- TiVRu [I4mm, tetragonal], substitutional W impurity at the Ti site, site fraction 1/9: DFT-PBEsol density of states within about 0.4 eV of the Fermi level 0.542 states/eV per atom
- TaNbSe8 [P422, tetragonal], substitutional S impurity at the Se site, S doping level: 12.5%: DFT (LDA) density of states within about 0.4 eV of the Fermi level 0.277 states/eV per atom
- HfSnS3Te [P3m1, trigonal], substitutional Se impurity at the S site (site 2 of 3), site fraction 1/12: rVV10 (remark: doubtful) density of states within about 0.4 eV of the Fermi level 0.382 states/eV per atom
- AlB2-type TiB2 [P6/mmm], Br substituting for B, 1 in 16: rSCAN density of states within about 0.4 eV of the Fermi level 0.357 states/eV per atom
- Cs2NaYbCl6 [Fm-3m], O substituting for Cl, 1 in 24: DFT (LDA) density of states within about 0.4 eV of the Fermi level 1.694 states/eV per atom
- Hf3ZrS5Te3 [P3m1], neutral Te-on-S antisite (site 1 of 5), 48-atom cell: r²SCAN+D3(BJ)-ATM density of states within about 0.4 eV of the Fermi level 0.199 states/eV per atom
- PdNiCu [I4mm, tetragonal], neutral Cu vacancy, 27-atom host supercell: HSE12s density of states within about 0.4 eV of the Fermi level 0.256 states/eV per atom, spin polarisation near the Fermi level -9.96 %, largest spin moment on one atom 1.012 μB
- SrMgAl3 [I-4m2, tetragonal], neutral Al vacancy (4-fold site), 45-atom host supercell: DFT-PBEsol density of states within about 0.4 eV of the Fermi level 0.365 states/eV per atom
- PtNi5Ga2 [I4/mmm, tetragonal], neutral Ni vacancy (next to 4 Ga, 6 Ni and 2 Pt), 32-atom host supercell: r²SCAN+rVV10 density of states within about 0.4 eV of the Fermi level 0.699 states/eV per atom, spin polarisation near the Fermi level -49.76 %, net spin moment of the cell 7.396 μB, largest spin moment on one atom 0.550 μB
- titanium trialuminide [I4/mmm, tetragonal], substitutional Re impurity at the Ti site (site 1 of 2), Re doping level: 25%: DFT-PBEsol density of states within about 0.4 eV of the Fermi level 0.463 states/eV per atom
- Pa3P4 [I-43d], Cl substituting for P, 1 in 16: DFT-HSE06 density of states within about 0.4 eV of the Fermi level 0.788 states/eV per atom
- HfIrCuAl [F-43m, cubic], substitutional Zr impurity at the Hf site, site fraction 1/8: mBEEF density of states within about 0.4 eV of the Fermi level 0.539 states/eV per atom
- BaCaCu2Si2 [P-3m1, trigonal], substitutional Al impurity at the Si site, site fraction 1/8: DFT-HSE06 (remark: doubtful) density of states within about 0.4 eV of the Fermi level 0.388 states/eV per atom
- MgHf3N4 [Pm-3m, cubic], neutral Mg vacancy, 32-atom host supercell: DFT-PBEsol (remark: doubtful) density of states within about 0.4 eV of the Fermi level 0.125 states/eV per atom
- Ca2PdIn [P4/mmm, tetragonal], substitutional Hg impurity at the In site, site fraction 1/8: vdW-DF-cx density of states within about 0.4 eV of the Fermi level 0.521 states/eV per atom
- SrCaCu4O6 [Pmm2]: DFT-PBEsol density of states within about 0.4 eV of the Fermi level 0.296 states/eV per atom
- SrCuMnSe3 [P21/m, monoclinic], neutral Sr vacancy, 24-atom host supercell: DFT-PBEsol density of states within about 0.4 eV of the Fermi level 0.427 states/eV per atom, spin polarisation near the Fermi level 52.36 %, net spin moment of the cell 13.99 μB, largest spin moment on one atom 3.540 μB
- SrAg8Ga4 [C2/m, monoclinic], neutral Ag vacancy (10-fold site), 26-atom host supercell: DFT-PBEsol density of states within about 0.4 eV of the Fermi level 0.325 states/eV per atom
- Nb3Au2 [I4/mmm, tetragonal], substitutional Pb impurity at the Au site, site fraction 1/10: DFT-HSE06 density of states within about 0.4 eV of the Fermi level 0.441 states/eV per atom
- V2CrPd [Ama2]: DFT-r2SCAN (remark: doubtful: the cells may be in different spin or electronic states, so their differences needn't come from the stated change) density of states within about 0.4 eV of the Fermi level 0.865 states/eV per atom, energy of mixing from Cr3Pd and V3Pd in the Pm-3n structure -133.5 meV/atom
- Mg13Ag2 [P-1, triclinic]: MS2 density of states within about 0.4 eV of the Fermi level 0.345 states/eV per atom
- Nb2Mo2S3Se5 [Cm, monoclinic], substitutional As impurity at the Se site (site 1 of 5), site fraction 1/15: TM density of states within about 0.4 eV of the Fermi level 0.469 states/eV per atom
- Pt5In2 [Cccm, orthorhombic]: DFT-r2SCAN density of states within about 0.4 eV of the Fermi level 0.474 states/eV per atom
- IrSn [P-3m1, trigonal], substitutional Ni impurity at the Sn site, site fraction 1/18: DFT-r2SCAN density of states within about 0.4 eV of the Fermi level 0.503 states/eV per atom